First-principles data

According to r2SCAN meta-GGA, Pd5ZnAl2 intermetallic (Cmmm) has a formation enthalpy of -0.74 eV/atom.

At the DFT (PBEsol) level, the scandium iron germanide Sc2Fe2Ge3 (Cmcm) shows an electronic DOS in a window of about ±0.4 eV centered on the Fermi energy of 0.737 states/eV per atom, a near-EF spin polarization of -40.72 % and a maximum atom-resolved spin moment of 1.656 μB.

According to GAM, the magnesium nickel gallium oxide Mg2NiGaO6 (R3) (biaxial ε∥ = +0.5%, (0001) plane) has a magnetic moment of 0.10 μB per atom.

At the optB88-vdW level, MoCu (Pm-3m) (remark: doubtful: it includes the strain energy of another functional's geometry) shows a formation enthalpy of 0.50 eV/atom.

At the DFT-LDA level, B2 TiRu (Pm-3m) (+0.75% uniaxial strain along [111]) shows an electronic DOS in a window of about ±0.2 eV centered on the Fermi energy of 0.262 states/eV per atom, an average Fermi velocity of 7.115 10⁵ m/s, an elastic strain energy of 0.585 meV per atom and a tension-positive uniaxial stress of 1.802 GPa.

At the PET-MAD-S 1.6 (machine-learned potential) level, the aluminum indium sulfide AlInS2 (R-3m) (at the lattice parameters of ScInS2) shows a bulk elastic modulus of 38 GPa.

According to r2SCAN meta-GGA, Mg3Pb3Se5Te (P3m1) has a V/N of 32.9 Å3/atom.

At the PBEsol+SOC level, the vanadium manganese oxide V4Mn5O12 (C2/c) shows an electronic DOS in a window of about ±0.4 eV centered on the Fermi energy of 0.641 states/eV per atom, a maximum atom-resolved spin moment of 4.304 μB and a maximum magnitude of the site-projected orbital moment of 0.043 μB.

At the rev-vdW-DF2 level, SnPtSSe3 (P3m1) shows a V/N of 22.7 Å3/atom.

At the SG4 level, MgZn3SSe3 (P3m1) shows a formation enthalpy of -0.76 eV/atom.

According to GLLB-SC, CdHgZn2Te4 (Amm2) (Cm order with 46% unlike pairs) has an electron band mass of 0.06 m_0.

At the SCAN+rVV10 level, FeIr3 (Cmcm) shows an electronic DOS in a window of about ±0.4 eV centered on the Fermi energy of 0.875 states/eV per atom and a maximum atom-resolved spin moment of 3.051 μB.